Calculated properties

Compound; Space group; Method; Bulk modulus [GPa]
FeIr2Al3; P4/mmm; DFT-PBEsol; 232